DFT results

1. α-Al2O3 (space group R-3c), O vacancy complexed with a Ga atom occupying an Al lattice site, total spin moment of 1 μB in the +1 charge state and 0 μB in the 0 charge state: hybrid DFT (HSE06) (remark: one charge is never the lowest (negative U); such barriers missed their lab check, and real ones can be far lower) classical capture barrier from the configuration-coordinate curves (electron capture at charge +1) 2.25 eV, Marcus capture barrier (electron capture at charge +1) 1.32 eV, classical capture barrier from the configuration-coordinate curves (hole capture at charge 0) 0.40 eV, Marcus capture barrier (hole capture at charge 0) 0.27 eV
2. O vacancy with 2 added Cl atoms near the amorphous SiO2/amorphous InGaZnO4 interface, a-InGaZnO4 side of interface 1, d = 1.3 Å: hybrid DFT (HSE06) (remark: one site in one model; a metastable level; its depth differs with its charge; this method missed its lab check) transition level above valence band of amorphous InGaZnO4 (+1/0) 1.10 eV
3. Ru (space group P6_3/mmc), tungsten atoms randomly occupying ruthenium lattice sites, 6.2 defects per 100 lattice sites: r²SCAN on PBEsol geometries rough share of the projected density of states at the Fermi level (on Ru) 95 %, rough share of the projected density of states at the Fermi level (on W) 5 %
4. gaseous NbCl4(OtBu), name: (tert-butoxo)tetrachloroniobium: ωB97X-D3(BJ) shortest Nb-Cl distance (center to ligand) 2.296 Å, longest Nb-Cl distance (center to ligand) 2.339 Å, Nb-O distance 1.777 Å, smallest Cl-Nb-Cl angle 87 degrees, largest Cl-Nb-Cl angle 168 degrees, smallest Cl-Nb-O angle 95 degrees